* Ge (Fd-3m) with Sb on 3.12% of the Ge sites (1.4×10²¹ cm⁻³), periodic array of neutral dopants, at the undoped r2SCAN lattice, no spin-orbit coupling, conduction band edge taken at L: LAK on r2SCAN geometries (remark: the same calculation in HSE06 missed its lab check; the sampled k-points may miss some valleys) increase in the optical gap ΔEg,opt (undoped host, equal electron density in jellium) 0.470 eV, conductivity effective mass of the undoped host with an equal electron concentration in jellium 0.214 m_0, unscreened plasma frequency of the undoped host with the same number of electrons in a jellium background 2.97 eV